Simulation summary

monoclinic NbVO5 [P21/m] by rev-vdW-DF2 -> mixing energy relative to V2O5 and Nb2O5 in the P21/m structure 33.01 meV/atom